Q: What does BEEF-vdW give for YbRuO3 (space group Pnma, orthorhombic) (remark: 4f levels left out)?
A: The calculated band-gap energy is 0.0 eV.